Simulation summary

Q: What does r²SCAN+rVV10 give for a vacuum-separated Hf0.5Zr0.5O2 (001) slab containing 8 cation planes and constructed from the non-centrosymmetric orthorhombic structure (space group Pca2_1) (polarization along c, alternating Hf and Zr planes, 1 F⁻ adsorbed on the positive surface and as many O replaced by F on the negative surface per 26 Å² cell) (remark: the same calculation in HSE06 missed its lab check; the k-mesh can miss a band edge)?
A: The ionisation energy (from the bulk band edge, polarization's positive face) is 6.80 eV and the ionisation energy (from the bulk band edge, polarization's negative face) is 7.57 eV.

Task: estimate the one-shot HSE06 on r²SCAN+rVV10 orbitals and geometries result for a freestanding HfO2 membrane with (-111) faces and 5 cation layers, derived from the monoclinic P21/c polymorph (with 5 adsorbed H2O per face in a 44 Å² surface unit cell) (remark: not checked against measurements; some molecules are loosely bound and turn easily; sensitive to the arrangement of H; the k-mesh can miss a band edge).
Answer: ionisation energy (mean of both faces) 7.32 eV, electron affinity (mean of both faces) 1.46 eV and theoretical band gap (counting any surface states) 5.86 eV

Task: estimate the r²SCAN+rVV10 result for a free-standing (100) film of 4 cation layers cut from monoclinic (P21/c) ZrO2 (bare) (remark: not checked against measurements; the k-mesh can miss a band edge).
Answer: ionisation energy (mean of both faces) 7.54 eV, electron affinity (mean of both faces) 3.55 eV and theoretical band gap (counting any surface states) 3.98 eV